DFT results

r²SCAN + spin-orbit coupling gives Ca(AsF6)F [#2] a r2SCAN gap with the coupling of 5.87 eV. r²SCAN + spin-orbit coupling gives C18H20Cl6N2Si2 [#2] a r2SCAN gap with the coupling of 3.28 eV. r²SCAN + spin-orbit coupling gives CuMg2InS4 [#121] a r2SCAN gap with the coupling of 1.50 eV. r²SCAN + spin-orbit coupling gives pectolite (NaCa2Si3O8(OH)) a r2SCAN gap with the coupling of 5.67 eV. r²SCAN + spin-orbit coupling gives NaAgCeCl6 [#163] a r2SCAN gap with the coupling of 0.71 eV. r²SCAN + spin-orbit coupling predicts that Ba5SrO6 [C2/m] has a r2SCAN gap with the coupling of 2.49 eV. r²SCAN + spin-orbit coupling predicts that NaCa2SbO [P4/mmm] has a r2SCAN gap with the coupling of 0.88 eV. r²SCAN + spin-orbit coupling predicts that K2PtBr6 [C2/m] has a r2SCAN gap with the coupling of 1.42 eV. r²SCAN + spin-orbit coupling predicts that Ca3BiP [#62] has a r2SCAN gap with the coupling of 1.12 eV. r²SCAN + spin-orbit coupling predicts that Ba3Ga2As4 [#15] has a r2SCAN gap with the coupling of 1.12 eV. r²SCAN + spin-orbit coupling gives GaPO2S2 [#1] a r2SCAN gap with the coupling of 3.49 eV. r²SCAN + spin-orbit coupling gives K3Mg2PaS6 [#12] a r2SCAN gap with the coupling of 2.22 eV. r²SCAN + spin-orbit coupling predicts that Ag(NH3)CN [#57] has a r2SCAN gap with the coupling of 2.24 eV. r²SCAN + spin-orbit coupling predicts that Rb4MgBr6 [#167] has a r2SCAN gap with the coupling of 4.64 eV. r²SCAN + spin-orbit coupling gives RbK2Zn2F7 [#139] a r2SCAN gap with the coupling of 4.95 eV. r²SCAN + spin-orbit coupling predicts that RbScSnCl6 [#149] has a r2SCAN gap with the coupling of 3.23 eV.